Calculations on K2Cd2STeSe (No. 8) with OFR2 yield a ΔE_mix vs. C2/m K2Cd2STe2 and C2/m K2Cd2SSe2 of 5.454 meV atom⁻¹.